DFT results

compound, space group, case, functional, lowest optical phonon at the zone centre (negative if imaginary) [cm⁻¹]
HfZrN2, P4/mmm, at 3 GPa, DFT (PBE), 177.4
RuIr2Ni, P3m1, -, MACE-MPA-0 (machine-learned potential), 84.38
Pb2RuGeO6, I4/m, -, SevenNet-0 (machine-learned potential), -71.36
TiMo, Cmmm, -, DFT (PBE), 166.0